r²SCAN gives Rh3O4F (space group Cm) a formation enthalpy of -0.9 eV atom⁻¹.
r²SCAN predicts that SrZr2NbN5 (space group P21/c) has a formation enthalpy of -1.6 eV atom⁻¹.
r²SCAN gives ZnGa2TiO6 (space group C2/m) (spin-paired calculation) a formation enthalpy of -2.3 eV atom⁻¹.
r²SCAN predicts that Sr5GeAs2 (space group Pnma) has a formation enthalpy of -0.9 eV atom⁻¹.
r²SCAN predicts that Hf3B (space group Pnma) has a formation enthalpy of -0.3 eV atom⁻¹.
r²SCAN+rVV10 predicts that Pb8O7S (space group Pm) has a formation enthalpy of -1.1 eV atom⁻¹.
r²SCAN predicts that Hf2VAu (space group P4/nmm) has a formation enthalpy of -0.3 eV atom⁻¹.
r²SCAN+U gives SrCo3O6 (space group C2) a formation enthalpy of -1.6 eV atom⁻¹.
r²SCAN gives Na2RuO4 (space group Fddd) a formation enthalpy of -1.4 eV atom⁻¹.
r²SCANh gives Ruddlesden-Popper Ba2ZrO4 (space group I4/mmm) a formation enthalpy of -3.4 eV atom⁻¹.
r²SCAN gives FeCoGa2 (space group P4/mmm) a formation enthalpy of -0.1 eV atom⁻¹.
r²SCAN gives CaVO3F (space group P-62c) a formation enthalpy of -3.1 eV atom⁻¹.
r²SCAN+U predicts that VOF (space group P21/c) has a formation enthalpy of -2.8 eV atom⁻¹.
r²SCAN predicts that VNiC (space group P42/mmc) has a formation enthalpy of -0.1 eV atom⁻¹.
r²SCAN gives Cu3ZrO4 (space group P-1) a formation enthalpy of -1.7 eV atom⁻¹.
r²SCAN gives GaZr3N5 (space group C2/m) a formation enthalpy of -1.5 eV atom⁻¹.
r²SCAN+rVV10 predicts that GeSb2Se6 (space group P-1) has a formation enthalpy of -0.2 eV atom⁻¹.
r²SCAN gives Ni5B3 (space group C2) a formation enthalpy of -0.3 eV atom⁻¹.
r²SCAN gives Mn7C (space group C2/m) a formation enthalpy of 0.0 eV atom⁻¹.
r²SCAN+rVV10 gives TaAl (space group Fd-3m) a formation enthalpy of 0.0 eV atom⁻¹. Measurements on TaAl (phase not stated) find a formation enthalpy of -19.2 kcal/mol (298 K).
r²SCAN+rVV10 predicts that Ni2Cr2Se5 (space group P21/m) has a formation enthalpy of -0.6 eV atom⁻¹.
r²SCAN gives ErFeZn2 (space group C2) a formation enthalpy of -0.2 eV atom⁻¹.
r²SCAN+rVV10 gives Ti3AlP4 (space group P-3m1) a formation enthalpy of -1.1 eV atom⁻¹.
r²SCAN gives Ba3Ir2O9 (space group R-3c) a formation enthalpy of -1.9 eV atom⁻¹.